compound; symmetry; theory; formation energy per atom [eV atom⁻¹]
Cl2Ge2O2Zn; C2/m; rev-vdW-DF2; -1.27
ordered Ta0.5Nb0.5P; P3m1; DFT (r2SCAN); -0.22
Cd7PbS7Se; R3m; DFT (PBEsol); -0.56
ordered Mg0.125Cd0.5Zn0.375Te; P3m1; PET-MAD-S 1.6 (machine-learned potential); -0.63